formula & case & method & remark & thermodynamic transition level (+2/+1) with respect to the valence band maximum of orthorhombic Hf$_{0.5}$Zr$_{0.5}$O$_2$ [eV] & thermodynamic transition level (+1/0) with respect to the valence band maximum of orthorhombic Hf$_{0.5}$Zr$_{0.5}$O$_2$ [eV] \\
\hline
vacant O site near the interface of orthorhombic-phase Hf$_{0.5}$Zr$_{0.5}$O$_2$(100) on amorphous SiO$_2$ & 0.3 Å from interface 1, on the orthorhombic Hf$_{0.5}$Zr$_{0.5}$O$_2$ side & r²SCAN & one site in one model; a metastable level in HSE06; the same calculation in HSE06 missed its lab check & 3.77 & 2.31 \\